Computed values

The etch step (*Ge)2GeF2 + H2O(g) → (*Ge)GeF2(OH) + *GeH (H2O breaking the Ge-Ge back bond; once the site has reacted with 1 F2) on Ge(111):F (1 F per top Ge) (1.25 nm² cell) was studied in HSE06-D3(BJ)//r2SCAN+rVV10 (remark: not checked against measurements; an adsorbed atom starts beneath the surface), where its E_ads of the reactant (negative if bound) equals -0.48 eV, its reaction energy ΔE_r (product relative to isolated reactants) equals 0.29 eV and its reaction energy at the most favourable site found (product relative to separated reactants) equals 0.17 eV.
The reaction O-Si(OMe)3* + H2O → O-Si(OH)(OMe)2* + MeOH (co-reactant's ligand exchange; following O-H* + Si(OMe)4 → O-Si(OMe)3* + MeOH; the grafted Si is bonded to one O of the surface) on OH-terminated amorphous SiO2 (4.1 OH/nm²) (1.45 nm² cell) was studied in ωB97M-V//r2SCAN+rVV10 (remark: not checked against measurements; one patch of a glass that a learned potential made), where its reactant adsorption energy (negative if bound) equals -0.45 eV, its E(separated products) − E(separated reactants) equals 0.27 eV, its best-site reaction energy including product desorption, from separated reactants to separated products (best of the sites found) equals 0.05 eV, its energy change from separated reactants to products still adsorbed on the surface equals -0.08 eV and its energy of desorption of the gaseous product equals 0.35 eV.